{"formula": "tetragonal Hf2Pd2Au2InAl", "sg": "P-4m2", "xc": "r²SCAN", "imaginary dielectric function ε_2 (interband only) at 3 eV": 10, "imaginary dielectric function ε_2 (interband only) at 5 eV": 11}
{"formula": "tetragonal ZrGa2 intermetallic", "sg": "I41/amd", "xc": "r²SCAN", "real part of the dielectric function at 633 nm": 5.4, "ε_2 at 633 nm": 22}
{"formula": "monoclinic La4Cu2Ag5 intermetallic", "sg": "P2/m", "xc": "r²SCAN", "L* (CIELAB colour)": 78, "color coordinate a*": 2, "b*": 6, "CIELAB chroma": 7}
{"formula": "monoclinic AlHCl4", "sg": "C2/c", "xc": "r2SCAN+rVV10", "computed smallest direct gap [eV]": 5.95}